Computed values

At the optB88-vdW level, MgLa3Y2 in P4/mmm (+1.5% [110] uniaxial strain) shows a density of states within about 0.2 eV of the Fermi level of 1.456 states/eV per atom, an energy relative to the unstrained cell of 0.668 meV/atom and a uniaxial stress, positive in tension of 0.413 GPa.
According to PBEsol, NbPt3 in Pm-3m (at the lattice parameters of NbRh3) (remark: without LO-TO splitting) has a top optical phonon of 218 cm⁻¹.
At the LDA level, CdGaAsTe in R3m shows a volume of 27.5 Å³ per atom.
At the optB88-vdW level, ordered Mg0.5Cd0.5Se in Cm (remark: doubtful: it includes the strain energy of another functional's geometry) shows an energy of formation of -0.97 eV per atom.
According to MACE-MPA-0 (machine-learned potential), Ca2HfOS3 in Immm has a lowest optical phonon at the zone centre (negative if imaginary) of -113.9 cm⁻¹.
At the rVV10 level, HfSSe in P3m1 (at a pressure of 1.5 GPa) shows a lowest optical phonon at the zone centre (negative if imaginary) of 23.06 cm⁻¹.
At the PBEsol level, B5N3PAs in Imm2 (+4.5% biaxial strain in the (100) plane) (remark: without LO-TO splitting) shows a top optical phonon of 958 cm⁻¹.
At the r2SCAN level, In4GeBi2S in I-42m (at the lattice parameters of In4GeSb2S) shows a lowest optical phonon at the zone centre (negative if imaginary) of 26.04 cm⁻¹.
According to PBEsol, Zr2Se in P63/mmc (+0.5% biaxial strain parallel to (11-20)) has a density of states within about 0.2 eV of the Fermi level of 0.540 states/eV per atom, an energy relative to the unstrained cell of 0.753 meV/atom and a mean in-plane stress, positive in tension of 1.058 GPa.
According to r2SCAN, Ti2PtNiGe2 in R3m has a lattice constant a of 4.092 Å, a lattice constant c of 20.11 Å, a density of 8.451 g/cm³, a mean distance to the nearest neighbour of 2.457 Å, a shortest distance from Ni to its first shell of neighbours of 2.412 Å and a longest distance from Ni to its first shell of neighbours of 2.488 Å.
According to PBEsol, ordered Cd0.5Zn0.5S0.75Se0.25 in P3m1 has a lowest optical phonon at the zone centre (negative if imaginary) of 28.53 cm⁻¹.
According to r2SCAN, ZnIn3AsS4 in P1 has an energy of formation of -0.72 eV per atom.
At the PBEsol level, HfSiC2 in P63mc (remark: without LO-TO splitting) shows a top optical phonon of 839 cm⁻¹.
According to r2SCAN, RbNaMgCl4 in I4mm has a lowest optical phonon at the zone centre (negative if imaginary) of -70.45 cm⁻¹, a mean electronic relative permittivity of 2.475, a long-wavelength refractive index (mean over directions) of 1.573 and a birefringence (extraordinary less ordinary index) of -0.008.
At the r2SCAN level, Ga2Al2AsSb3 in Cm shows a hole mass (harmonic mean over directions) of 0.151 m_e.
According to PBEsol+SOC, VCrC in P3m1 (on the lattice of HfCrC) has a density of states within about 0.2 eV of the Fermi level of 0.772 states/eV per atom.
At the HSE06 level, InGaSTe2 in Cc (-1.5% biaxial strain parallel to (001)) shows a calculated band gap of 2.09 eV.
At the PBEsol level, ordered Hg0.25Cd0.75S0.25Te0.75 in Amm2 (remark: without LO-TO splitting) shows a top optical phonon of 246 cm⁻¹.
At the r2SCAN level, NbPtNi4 in F-43m (remark: without LO-TO splitting) shows a top optical phonon of 420 cm⁻¹.
According to BEEF-vdW, ordered Mg0.25Hg0.5Zn0.25S in I-42m has an energy of formation of -0.62 eV per atom.
According to MACE-MPA-0 (machine-learned potential), Cr3MnGa2 in P4mm has a shear modulus (Hill average) of 95.26 GPa, a Young's modulus (Hill average) of 230.5 GPa, an elastic constant C11 of 217.7 GPa, an elastic constant C12 of 78.52 GPa, an elastic constant C13 of 84.75 GPa and an elastic constant C33 of 266.2 GPa.
According to PET-OMat-S (machine-learned potential), B3N2P in I-4m2 (+1.5% [100] uniaxial strain) has a lowest optical phonon at the zone centre (negative if imaginary) of 313.1 cm⁻¹, a mean lattice thermal conductivity at 300 K of 129.8 W/(m K), a lattice thermal conductivity across the c axis at 300 K of 149.2 W/(m K), a lattice thermal conductivity along the c axis at 300 K of 91.04 W/(m K) and a mean lattice thermal conductivity at 300 K with a single isotope of each element of 141.1 W/(m K).
According to r²SCAN+rVV10, Sn2Se3 in R-3m has a density of states within about 0.2 eV of the Fermi level of 0.354 states/eV per atom.
According to HSE06, SrPbF6 in R-3m (at the lattice parameters of SrGeF6) has a calculated smallest direct gap of 5.813 eV.